{"formula": "monoclinic SnAc₂Tl₂Te₅", "sg": "Cm", "xc": "HSE", "calculated bandgap [eV]": 1.81}
{"formula": "triclinic Nb₃Ba₄NaS₁₂", "sg": "P1", "xc": "r2SCAN+rVV10", "E_form [eV per atom]": -1.69}